GaB₃SbP₃ in R3m, no. 160 was studied in HSE (remark: doubtful: it includes the strain energy of another functional's geometry), where its energy of mixing ΔE_mix (reference states: GaB₃P₄ and GaB₃Sb₄, both in space group P-43m) equals 95.83 meV per atom.
GaB₃Sb₂P₂ in Cmm2, no. 35 was studied in HSE (remark: doubtful: it includes the strain energy of another functional's geometry), where its energy of mixing ΔE_mix (reference states: GaB₃P₄ and GaB₃Sb₄, both in space group P-43m) equals 112.9 meV per atom.